Task: estimate the MACE-MPA-0 (machine-learned potential) result for SnHf2SiO8 in P2/m.
Answer: E_f -2.9 eV/atom

Task: estimate the vdW-DF3-opt2 result for Ca3Ga2As4 in C2/c.
Answer: E_f -0.9 eV/atom

Q: What does r2SCAN+SOC give for Ta3C2Si in P63/mmc?
A: The E_f is -0.6 eV/atom.

Q: What does DFT-PBEsol give for Ti7NbC4 in R3m?
A: The E_f is -0.7 eV/atom.

Task: estimate the DFT-PBEsol result for YAuSSe in Cmm2.
Answer: E_f -1.2 eV/atom

Task: estimate the optB88-vdW result for In4GeSb2Te in I-42m.
Answer: E_f -0.1 eV/atom

Q: What does DFT-r2SCAN give for Cd2MgCaSe4 in P2/m?
A: The E_f is -1.2 eV/atom.

Q: What does DFT-r2SCAN give for LiHfIrSi in F-43m?
A: The E_f is -0.9 eV/atom.